Computed values

Compound & Case & Functional & d(P–Ga) at the TS (bond formed) [Å] & d(H–As) at the TS (bond formed) [Å] & d(P–H) at the TS (bond cleaved) [Å] & Lower bound on the size of the imaginary frequency along the reaction coordinate at the TS [cm-1] \\
\hline
clean (110)-oriented GaAs surface & reaction PH3(g) → PH2* + H* (dissociative adsorption; PH2 goes to the Ga atom and H to the As atom) at two top atoms that surface each other across a trough (bare Ga and bare As), surface cell area 1.35 nm² & r2SCAN+rVV10 & 2.38 & 1.66 & 1.98 & 389 \\